First-principles data

* thermal (plasma-free) ALD of Mo on Mo(110), Mo(C6H6)(CO)3 + CH3CH(CH3)OH chemistry, doses: 10 Pa for 2 s then 100 Pa for 10 s, with 5 s purges: a mean-field microkinetic model on rev-vdW-DF2 (worse than guessing on published processes) (remark: this model missed its lab check; the model has no sink for the precursor's carbon, so any that stays limits growth; no growth of Mo, with solid C favoured; that may be false, as this functional puts deposition too far uphill; the lack of growth may be false, as a ligand can't leave in the model) net Mo gain per ALD cycle at a substrate temperature of 100 °C 0.00 atoms/nm²